First-principles data

- SnLi2K2Te4 [No. 42], (110) surface, 17.3 Å thick film: LDA ionization potential (IP) 5.50 eV
- HgWO4 (mercuric tungstate) [No. 15], Zn_Hg, substituted fraction x = 1/4: HSE06 calculated largest energy gap near the Fermi level 3.832 eV, calculated highest occupied to lowest unoccupied eigenvalue gap 3.832 eV
- Sn6Ir4Zr, (001)-cut slab, ~10 Å thick, indexed on the ordered crystal's axes, outermost Sn replaced by Si: PBEsol work function φ 4.94 eV
- IrFe3 [No. 166], (0001) surface, 4.3 Å thick film: PBEsol surface formation energy 2.95 J/m²
- FeCu2SiSe4 [No. 42]: vdW-DF2 maximum atom-resolved spin moment 2.963 μB
- CaYPt2 [P4/mmm], (110) surface, 9.8 Å film: HSE06 (remark: doubtful: it includes the strain energy of another functional's geometry) surface formation energy 0.94 J/m²
- Cd2HgTe3, (100) film, about 14 Å thick ({11-20} on the underlying hexagonal axes), with Se for the outermost Te: HLE16 calculated direct gap Eg,dir 1.537 eV
- NiAs-type nickel polonide, Zn_Ni, substituted fraction x = 1/16: PBEsol mean density of states in a window of roughly ±0.4 eV centred on EF 0.619 states/eV per atom
- Ca2Fe2Ge2N [C2/m], (010) surface, 7.9 Å film: r²SCAN work function φ 3.81 eV
- HgMgTe2 [No. 122]: rVV10 (remark: doubtful: it includes the strain energy of another functional's geometry) formation energy per atom -0.43 eV/atom
- rock salt zirconium(III) nitride, Sb_Zr, substituted fraction x = 1/16: LDA mean density of states in a window of roughly ±0.4 eV centred on EF 0.314 states/eV per atom
- SnInAu2 [No. 59], (100) surface, 4.2 Å thick film: PBEsol surface formation energy 0.71 J/m²